Simulation summary

phonons alone in r2SCAN, at 300 K run on GaIrTh (No. 189) finished: r2SCAN electron mean free path at room temperature = 4.0 nm
phonons alone in r2SCAN, at 300 K run on Zr2SiSb3 (P-4m2) finished: r2SCAN electron mean free path at room temperature = 9.9 nm
phonons alone in r2SCAN, at 300 K run on AlPd2Ca2 (No. 71) finished: r2SCAN electron mean free path at room temperature = 14.3 nm
phonons alone in r2SCAN, at 300 K run on ZnSc3O (No. 221) finished: r2SCAN electron mean free path at room temperature = 9.2 nm
phonons alone in r2SCAN, at 300 K run on AlLu3N (No. 221) finished: r2SCAN electron mean free path at room temperature = 8.9 nm
phonons alone in r2SCAN, at 300 K run on Li6Sb (No. 166) finished: r2SCAN electron mean free path at room temperature = 11.3 nm
phonons alone in r2SCAN, at 300 K run on Li3PdH3 (P4/mmm) finished: r2SCAN electron mean free path at room temperature = 17.3 nm
phonons alone in r2SCAN, at 300 K run on Ni2YSiP (No. 107) finished: r2SCAN electron mean free path at room temperature = 10.6 nm
phonons alone in r2SCAN, at 300 K run on PdPtCuBe (P4/nmm) finished: r2SCAN electron mean free path at room temperature = 25.9 nm
phonons alone in r2SCAN, at 300 K run on InPd2La (No. 194) finished: r2SCAN electron mean free path at room temperature = 7.3 nm
phonons alone in r2SCAN, at 300 K run on Cd3Mg3ScLu (No. 25) finished: r2SCAN electron mean free path at room temperature = 14.6 nm
phonons alone in r2SCAN, at 300 K run on AlTi4GeC2 (No. 187) finished: r2SCAN electron mean free path at room temperature = 10.1 nm